Computed values

[DFT (LDA)] SnTe (space group Pnma, #62) (remark: doubtful: it includes the strain energy of another functional's geometry): energy relative to the NiAs-type phase = -22.04 meV atom⁻¹